Calculated properties

The reaction O-SbI2* + H2O → O-SbI(OH)* + HI (co-reactant's ligand exchange; following O-H* + SbI3 → O-SbI2* + HI; the grafted Sb is bonded to one O of the surface) on α-cristobalite SiO2(101) with 4.9 single silanols per nm² (1.63 nm² cell) was studied in transition-state theory on HSE06-D3(BJ)//r2SCAN+rVV10 (remark: r2SCAN+rVV10 missed its lab check on barriers; a lower path may exist; the products lie above the transition state), where its decadic logarithm of the rate per available site in 1/s, from the gas phase over the barrier, at 1 Torr and 100 °C equals -4.1, its decadic logarithm of the rate per available site in 1/s, from the gas phase over the barrier, at 1 Torr and 200 °C equals -3.0, its decadic logarithm of the rate per available site in 1/s, from the gas phase over the barrier, at 1 Torr and 300 °C equals -2.3, its decadic logarithm of the rate per available site in 1/s, from the gas phase over the barrier, at 1 Torr and 400 °C equals -1.8, its lg(k/s⁻¹), adsorbed state → TS, at 100 °C equals -2.1 and its lg(k/s⁻¹), adsorbed state → TS, at 200 °C equals 0.8.